{"formula": "amorphous In-Ga-Zn oxide (In:Ga:Zn = 2:1:1)", "case": "Zn atom (bonded to 4 O; 3.80 Å from the defect) at an O vacancy (charge +2; the missing O was bonded to 3 In; nearest metals In at 2.2 Å, In at 2.5 Å, Ga at 2.7 Å, Zn at 2.7 Å and Zn at 2.8 Å)", "xc": "HSE06 on r2SCAN geometries", "remark": "such values missed their lab check; a learned potential made the glass; includes a lasting rearrangement of the glass", "⁶⁷Zn C_Q [MHz]": 19.3}
{"formula": "wurtzite AlN", "sg": "P6₃mc, hexagonal", "case": "C dopant on an Al site, charge +1", "xc": "DFT-r2SCAN", "off-center displacement of C [Å]": 0.02}
{"formula": "α-cristobalite SiO2(101) with 4.9 single silanols per nm²", "case": "N atom (in C4H14N3Sn; bonded to 2 C and Sn; one of 2 alike) of the adsorbed product of the step O-Sn(NMe2)3* + NH3 → O-Sn(NH2)(NMe2)2* + HNMe2 (earlier: Sn(NMe2)4 binds at O-H and loses NMe2 as HNMe2), coverage 0.61 per nm²", "xc": "HSE06 ΔSCF on r2SCAN+rVV10 geometries", "remark": "its lab check passed, but had no case like this; the product may have lower forms", "N 1s binding energy (referenced to the vacuum level of the adsorbate-free surface, calibrated to one measured line) [eV]": 404.24}
{"formula": "the gas-phase reaction Ir(allyl)(CO)3 → Ir(CO)3 + allyl", "xc": "r2SCAN-D4//PBE0-D3(BJ)", "remark": "not checked against measurements", "bond dissociation enthalpy (BDE) at 298 K [kJ/mol]": 245.6}
{"formula": "HfZrO4", "sg": "Pc", "case": "vacancy of O next to interstitial H, polar orthorhombic phase, Hf and Zr in alternate (001) planes, charge -1, on the O site with 2 Hf at 2.13 to 2.25 Å and 2 Zr at 2.13 to 2.26 Å", "xc": "DFT-r2SCAN", "remark": "such values missed their lab check", "initial-state shift in O 1s core-electron binding energy (ΔCEBE) from its perfect-crystal value, for a single atom 2.4 Å from the defect center [eV]": -0.12, "initial-state O 1s BE shift vs. pristine bulk (one atom at 2.5 Å from the defect center, lower-valued of 2 distinct environments there) [eV]": -0.21, "initial-state ΔE_B(O 1s) w.r.t. perfect crystal (one atom at r = 2.5 Å from defect center, higher-valued of 2 site types at this r) [eV]": -0.10, "initial-state shift in O 1s core-electron binding energy (ΔCEBE) from its perfect-crystal value, for a single atom 2.7 Å from the defect center [eV]": -0.21, "initial-state O 1s BE shift vs. pristine bulk (one atom at 2.8 Å from the defect center, lower-valued of 2 distinct environments there) [eV]": -0.06, "initial-state ΔE_B(O 1s) w.r.t. perfect crystal (one atom at r = 2.8 Å from defect center, higher-valued of 2 site types at this r) [eV]": 0.04}
{"formula": "bare Mo(110) slab", "case": "dicarbonyl(methylcyclopentadienyl)(nitrosyl)molybdenum adsorbed on a full inhibitor layer of acetic acid (bound by AcOH → C2H3O* + O* + ½ H2; 3.9 per nm²), less one molecule per cell,, 1.54 nm² cell", "xc": "r2SCAN+rVV10", "minimum N(molecule)–Mo(surface) distance [Å]": 2.11, "minimum O(molecule)–Mo(surface) distance [Å]": 2.06, "h(Mo) of the precursor above the uppermost heavy atom of the unperturbed layer [Å]": -0.2, "net Bader charge on the adsorbed molecule [e]": -1.05}
{"formula": "Ni vacancy on Ni/Si-terminated δ-Ni2Si(001)", "case": "ideal cut, lowest-energy termination", "xc": "DFT-r2SCAN", "remark": "not checked against measurements; a lower form of the defect may exist; this ideal face wouldn't be stable in equilibrium", "ΔE_f^eff vs. stoichiometric bulk at 300 °C [eV]": 0.45}
{"formula": "first intermediate in the aqueous cleavage of the Si-H bond of Si(OSiH3)3-H (a cluster model of silicon's native oxide) by NH2O⁻", "case": "3 further explicit waters, etchant at 1 mol/L, associative path; at this point: adduct", "xc": "ωB97M-V/SMD//B3LYP-D4", "Wiberg index of the scissile Si–H bond to the leaving group": 0.79, "IAO atomic charge at the Si centre [e]": 1.60, "IAO-derived partial atomic charge on the H being displaced [e]": -0.24}
{"formula": "bare Cu(111) slab", "case": "reaction RuO4 → RuO4* (between the inhibitors) at a full inhibitor layer of benzotriazole (bound by benzotriazole → C6H4N3* + ½ H2; 4.7 per nm²), less one molecule per cell,, 1.48 nm² cell, gas at 10 Pa", "xc": "transition-state theory on optB88-vdW//r2SCAN+rVV10", "remark": "not checked against measurements; from a constrained structure, not a true saddle; the adsorbed precursor is ionized, so this holds only at about one per cell; the inhibitors move aside, over an unknown barrier; the top may be a constrained point on the way into the layer; with estimated vibrations", "log10 of the net rate per site in s⁻¹ at 150 °C, ignoring competing reactions": 4.1, "log10 of the net rate per site in s⁻¹ at 250 °C, ignoring competing reactions": 3.6, "log10 of the net rate per site in s⁻¹ at 350 °C, ignoring competing reactions": 3.2}
{"formula": "gaseous FeCpCl(CO)", "case": "name: carbonylchloro(cyclopentadienyl)iron", "xc": "ωB97M-V//ωB97X-D3(BJ)", "remark": "not checked against measurements; a ground state's spin is unsure", "ionization energy without geometry relaxation [eV]": 7.93, "adiabatic ionization energy (AIE) [eV]": 7.60, "electron affinity (vertical) [eV]": 1.32, "adiabatic EA [eV]": 1.67, "VDE (anion) [eV]": 2.45}
{"formula": "bare (010) surface of NiSi (space group Pnma, b < a and b < c)", "case": "C atom (bonded to 3 H and C; one of 2 alike) of intact adsorbed acetone, coverage 0.89 per nm²", "xc": "PBEsol ΔSCF on r2SCAN+rVV10 geometries", "remark": "not checked against measurements; the thin slab distorts; the surface is metastable, as it has a lower form", "core-level C 1s binding-energy shift (relative to C bonded to 3 H and C in gaseous acetone, after adding the adsorbate-free surface's work function) [eV]": -2.18}
{"formula": "B/P co-doped amorphous silica (3 B and 2 P per 14 Si, Si₂₈B₆P₄O₇₅ supercell)", "case": "reaction P=O + H2O → P(OH)-OH of one molecule with one P=O bond, at one 1.45 Å bond picked as typical, with the attacked P bonded to O at 1.45, O at 1.57, O at 1.57 and O at 1.58 Å, and the double bond's O to P at 1.45 Å, the 1st of 2 such", "xc": "PBE0-D3(BJ) on r2SCAN+rVV10 geometries", "remark": "the same calculation in r2SCAN+rVV10 missed its lab check on reaction energies; the glass is a bond-switching model", "reaction energy relative to the gas-phase molecule and the pristine glass (negative = exothermic) [eV]": 0.04}
{"formula": "free-standing (001) slab of tetragonal (P42/nmc) ZrO₂ with 6 cation layers", "case": "indexed on a 3.6 × 3.6 × 5.2 Å cell, at -3% biaxial strain, bare", "xc": "one-shot HSE06 on r2SCAN+rVV10 orbitals and geometries", "remark": "this method missed its lab check; the k-mesh can miss a band edge", "bulk-referenced ionization potential (average of the two surfaces) [eV]": 8.84}
{"formula": "GeCl₄ + SiH₄ → GeCl₃SiH₃ + HCl (silylation, gas phase)", "xc": "transition-state theory with Eckart tunneling on CCSD(T)//ωB97X-D3(BJ)", "remark": "not checked against measurements; its basis overbinds saddles with such heavy atoms, so the barrier is probably too low", "log10(k_∞/cm³ molecule⁻¹ s⁻¹) at 100 °C": -47.3, "log10(k_∞/cm³ molecule⁻¹ s⁻¹) at 200 °C": -39.9, "log10(k_∞/cm³ molecule⁻¹ s⁻¹) at 300 °C": -35.1, "log10(k_∞/cm³ molecule⁻¹ s⁻¹) at 400 °C": -31.6}
{"formula": "Ti(NH₃)Br₃ adsorbed on the N/Ti termination of TiN(100)", "xc": "rev-vdW-DF2", "remark": "this method missed its lab check", "E_form using solid Ti and HBr, NH₃ and H₂ gases as references [eV]": -7.24}
{"formula": "bare Ru(0001) slab", "case": "reaction MoF6 → MoF5* + F*, 1.01 nm² cell", "xc": "r2SCAN+rVV10", "remark": "this method missed its lab check on barriers", "surface reaction barrier starting from the adsorbed state [eV]": 0.05, "apparent barrier (transition state vs. separated reactants) [eV]": -2.28}
{"formula": "PF₂ adsorbed on Si-terminated MnP-type RhSi(011) (axes b < a < c)", "xc": "rev-vdW-DF2", "q_Bader(ads) [e]": 0.04, "ΔΦ_ads at an area of 1.58 nm² per adsorbate [eV]": 0.08, "harmonic ν_max of the adsorbate [cm^-1]": 790}
{"formula": "SrAu3Al2", "sg": "Pnma", "case": "r2SCAN structure, axes b < c < a", "xc": "DFT-r2SCAN", "areal ballistic conductance for transport normal to the (111) plane [×10¹⁵ S/m²]": 0.352}
{"formula": "a shorted capacitor of polar (Pca21) Hf0.5Zr0.5O2 (111) between Ru(0001) electrodes", "case": "6 cation planes thick, ordered alloy, hcp Ru strained to fit the film, abrupt single-domain model, polarization counted from cubic fluorite, with 1/2 F added for each outermost cation at its top interface, at the bottom electrode", "xc": "r2SCAN+rVV10", "remark": "this method missed its lab check; includes any change in the interface's bonding", "change in the interfacial barrier E_C − E_F on ferroelectric switching (P away from minus toward the electrode) [eV]": -0.17, "n-type SBH difference between polarization states (away from minus toward the electrode, scaled to large film thickness) [eV]": -0.15, "effective screening length λ_eff [Å]": -0.020}
{"formula": "Ga₂O₃ in the amorphous phase", "case": "Ga atom (bonded to 4 O; 3.88 Å from the defect) at interstitial H (charge -1; as H on metal; nearest metals Ga at 1.6 Å, Ga at 2.0 Å, Ga at 2.7 Å, Ga at 2.8 Å and Ga at 3.2 Å)", "xc": "DFT-r2SCAN", "remark": "not checked against measurements; a learned potential made the glass; usually not the lowest form at this charge; without the cell's charged background, about 0.2 eV higher per unit of positive charge; with the core hole its sign may differ", "Ga 1s binding energy shift in the initial-state approximation, relative to the Ga mean in the pristine film [eV]": 0.59, "initial-state gallium 1s core-electron binding energy minus that of the same atom without the defect [eV]": 0.08}
{"formula": "SnO₂ (tetragonal, P42/mnm) with 3.12% Ti occupancy of the Sn site (8.6×10²⁰ cm⁻³)", "case": "periodic array of neutral dopants, at the undoped r2SCAN lattice, no spin-orbit coupling", "xc": "DFT-r2SCAN", "remark": "not checked against measurements", "dopant-induced VB edge shift (host-core reference) [eV]": 0.026, "Bloch character retained by the valence band edge [%]": 99, "Ti character of the VBM [%]": 0.0, "host-core-aligned shift of the conduction band minimum (CBM) with doping [eV]": 0.108, "remaining spectral weight at the bottom of the conduction band [%]": 96, "Ti share of the CB edge [%]": 0.6}
{"formula": "the gas-phase reaction Zr(NMe2)2 → Zr(NMe2) + NMe2", "xc": "PBE0-D3(BJ)", "remark": "a ground state's spin is unsure", "interatomic distance from zirconium to the nitrogen atom of the leaving ligand in the reactant [Å]": 2.000, "total Wiberg-Mayer bond order to the leaving ligand": 1.11, "relaxed force constant of the bond that breaks [N/m]": 312, "q_Bader(leaving ligand) in the reactant [e]": -0.60, "non-ZPE-corrected dissociation energy to fragments in their unrelaxed geometries [kJ/mol]": 390}
{"formula": "thermal ALD of NbSi2 on Si-terminated NbSi2(10-12) from NbH3Cp2, then SiCl4, then H2", "case": "doses: 10 Pa for 2 s then 100 Pa for 10 s then 100 Pa for 10 s, with 5 s purges", "xc": "a mean-field microkinetic model on rev-vdW-DF2 (worse than guessing on published processes)", "remark": "this model missed its lab check; the model has no sink for the precursor's carbon, so any that stays limits growth; saturation is unsure, as dense layers rebuild the surface; no growth of NbSi2, with solid C favoured; that may be false, as this functional puts deposition too far uphill", "net Nb GPC at 400 °C [atoms/nm²]": 0.00, "net Si GPC at 400 °C [atoms/nm²]": 0.00}
{"formula": "GeSi3", "sg": "P-4m2", "case": "Y on Ge's site, an ordered alloy, with the pure elements as reservoirs", "xc": "rev-vdW-DF2 with HSE06 band edges", "remark": "not converged with the cell's size; not checked against measurements", "formation energy with the Fermi level at midgap [eV]": 2.02, "equilibrium charge state for a mid-gap Fermi level [e]": -1}
{"formula": "Si-I", "case": "defect pair of a substitutional In dopant and a single vacancy, charge -1, spin 1, about D3d symmetry", "xc": "DD-PBE0 on HSE06 geometries", "total spin-up minus spin-down population of the In atoms [electrons]": 0.00, "total spin-up minus spin-down population of the Si atoms [electrons]": 2.00}
{"formula": "initially bare cubic TaN(100), after adsorbing 20.8 Cl per nm²", "case": "0.77 nm² cell", "xc": "r2SCAN+rVV10", "remark": "a rebuilt layer, which a real surface needn't reach; r2SCAN+rVV10's magnetism here may be an artefact; the slab may be too thin; the starting surface has a lower form", "average Bader charge, before surface modification, on surface Ta atoms that receive 1 added Cl [e]": 1.94, "mean QTAIM (Bader) atomic charge of surface Ta in the modified surface, 1 added Cl attached [e]": 2.11, "avg. Ta-N back bond length, surface before modification, intact bonds, surface Ta with 1 added Cl [Å]": 2.191, "post-modification average Ta–N back-bond distance (unbroken bonds) at surface Ta sites with 1 added Cl [Å]": 2.189}
{"formula": "the gas-phase dissociative electron attachment e⁻ + WOBr → WO⁻ + Br", "xc": "ωB97M-V//ωB97X-D3(BJ)", "remark": "not checked against measurements", "0 K thermochemical threshold energy [eV]": 2.72}
{"formula": "monoclinic Ga1 In1 O4 Zn1", "sg": "P2/m, monoclinic", "case": "defect pair of a W dopant on an In site and an In vacancy defect, Ga and Zn ordered in rows, charge +2, spin 1, on the In site with 6 O at a mean 2.19 Å and the In site with 6 O at a mean 2.19 Å, about C2 symmetry, nucleus: O with 2 Ga at 1.87 to 2.20 Å and 2 Zn at 1.97 Å, 2.94 Å from the atom with the most spin, mean of 2 alike", "xc": "r2SCAN on HSE06 geometries", "remark": "the sign means little, as η is near 1", "¹⁷O quadrupolar coupling constant C_Q [MHz]": 2.61}
{"formula": "clean MgO(100) surface", "case": "S atom (in SH; bonded to H, and to Mg of the surface; accepting an H bond from O) of reacted H2S (split into SH (on Mg) and H (on O)), coverage 0.71 per nm²", "xc": "PBEsol ΔSCF on r2SCAN+rVV10 geometries", "remark": "not checked against measurements; other products may be lower", "S 2p3/2 BE shift from S with 2 bonded H neighbors in H₂S vapor [eV]": -4.48}
{"formula": "one Cd atom adsorbed on free-standing monolayer h-BN with a six-atom (one-ring) hole whose 6 rim atoms are each capped by one H", "case": "where it lands, in a periodic sheet of 72 atoms", "xc": "HSE06+rVV10 on r2SCAN+rVV10 geometries", "HOMO level, with the atom-side vacuum level as zero [eV]": -5.91, "E_LUMO − E_vac (atom side) [eV]": -1.31}
{"formula": "the reaction Al(CH3)BrCl* → AlBrCl* + CH3* on Al-terminated γ-TiAl(110)", "xc": "rev-vdW-DF2", "remark": "this method puts whole depositions too far uphill", "energy change of the surface reaction, each species adsorbed on its own [eV]": 0.30}
{"formula": "gaseous MoSCl4⁻", "case": "doublet, anion of: tetrachlorosulfidomolybdenum", "xc": "ωB97X-D3(BJ)", "Hirshfeld charge q(Mo) [e]": 0.50, "Hirshfeld charge q(S) [e]": -0.22, "partial charge per Cl atom (Hirshfeld) [e]": -0.32, "net Hirshfeld spin population at the Mo site": 0.90, "net Hirshfeld spin population at the S site": -0.10, "per-atom Cl Hirshfeld spin population": 0.05}